When Fm-3m LiH(100) on Fd-3m Ge(100), fit 2 is calculated with r2SCAN+rVV10 with HSE06 band edges, the valence band offset ΔEv (positive if lower in Ge) is -1.77 eV and the conduction band offset ΔEc (positive if lower in Ge) is 1.52 eV.